Computed values

According to r2SCAN+rVV10, the band of the Hf-H stretch of HfH bonded to four O (one mode per cell) at the reacting site after the step O-Hf(OMe)3* → O-HfH(OMe)2* + H2C=O (earlier: Hf(OMe)4 monomer binds at O-H and loses OMe as MeOH) on α-cristobalite SiO<sub>2</sub>(101) surface with 4.9 single silanol groups per nm² (simulation cell of 1.6 nm²) (remark: such values missed their lab check in r2SCAN+rVV10; the product may have lower forms) has a harmonic vibrational frequency of 1726 cm^-1, an anharmonic wavenumber estimated from a Morse potential of 1675 cm^-1 and a harmonic frequency with H replaced by D of 1227 cm^-1.